Calculated properties

Calculations on La₄IrPS₂ (P2/m, monoclinic) with r2SCAN+rVV10 yield a permittivity at 633 nm (ε1) of 9.1 and a permittivity at 633 nm (ε2) of 3.5.
Calculations on LaAuSbS (R3̄m, rhombohedral) with r2SCAN+rVV10 yield a permittivity at 633 nm (ε1) of 9.3 and a permittivity at 633 nm (ε2) of 8.0.
Calculations on Th3Al2C2 (I4/mmm) with DFT (r2SCAN) yield a permittivity at 633 nm (ε1) of -0.79 and a permittivity at 633 nm (ε2) of 24.
With DFT (r2SCAN), we obtain for Zr₂Zn₃Sn (Fmmm, orthorhombic) a permittivity at 633 nm (ε1) of 3.9 and a permittivity at 633 nm (ε2) of 19.